Simulation summary

1. RbAgS3 in C2/c, (001) surface, 14.0 Å film: DFT (PBEsol) calculated band gap 1.29 eV